DFT results

RPBE gives diffusion of the pair of substitutional Si and a vacancy on Ru sites along the Σ5 (210)[001] symmetric tilt grain boundary in CsCl-type RuAl (remark: not checked against measurements) a point-defect segregation energy from bulk RuAl (negative if exothermic) of -2.74 eV.